Computed values

| formula | space group | case | theory | result |
|---|---|---|---|---|
| In₅Ga₃Al₂Sb₁₀ | Pm, #6 | - | PBEsol+D3 | calculated energy band gap 0.0 eV |
| TiTaSi₄(1 1 0) | F222, #22 | d_slab = 4.1 Å | PET-OMAD-S (machine-learned potential) | surface energy 2.0 J/m2 |
| Ga₄PN₃ | P4̄3m, #215 | - | PET-OMat-S (machine-learned potential) | energy of mixing ΔE_mix (reference states: GaN and GaP, both in space group F4̄3m) 197.7 meV/atom |
| InGa2AlO6 | Cm | neutral O vacancy (next to 2 Al, 1 Ga and 1 In), 30-atom cell | DFT (PBEsol) | mean radial displacement of the defect's first coordination shell (positive outward) -0.020 Å; largest displacement of a host atom 0.316 Å |